Within r²SCAN on r²SCAN+rVV10 geometries, one Ne atom in amorphous SiO2 (densified) (at one cell's lowest site, centred 2.8 Å from the nearest atom of the undisturbed glass, closest contact Ne to O 2.83 Å) (remark: not checked against measurements; the glass is a bond-switching model) is found to have an E_sol (vs. free gas, < 0 if bound) of -0.03 eV.
Within HSE06 ΔSCF on r²SCAN geometries, a Ga atom (with a share of the trapped electrons; neighbours O at 1.90, 1.95 and 1.95 Å; nearest metal In at 2.92 Å; 1.5 Å from the defect) at an O vacancy (charge 0; the missing O was bonded to 1 In, 1 Ga and 2 Zn; nearest metals Ga at 1.5 Å, In at 1.9 Å, Zn at 2.2 Å, Zn at 2.5 Å and In at 3.5 Å) in a-InGaZnO4 obtained at a quenching rate of 270 K ps⁻¹ (remark: not checked against measurements; a learned potential made the glass) is found to have a Ga 2p XPS binding energy shift vs. the mean over Ga atoms in the defect-free film of -0.25 eV.
The reaction PH2(tBu) → PH(tBu)* + H* (PH2(tBu) = (tert-butyl)phosphine) on a-HfO2 with a surface OH coverage of 6.7 per nm² (1.19 nm² cell, gas at 10 Pa) was studied in transition-state theory on r²SCAN+rVV10 (remark: this method missed its lab check on sticking probabilities; from a constrained structure, not a true saddle; one patch of a glass that a learned potential made; with estimated vibrations), where its log10 of the pre-exponential factor for the reaction from the adsorbed state in s⁻¹ at 250 °C equals 12.2 and its log10 of the rate constant from the adsorbed state in s⁻¹ at 250 °C equals -5.8.